Simulation summary

r²SCAN predicts that SrVNiAs2 in I-4m2 has an energy of formation of -0.9 eV per atom.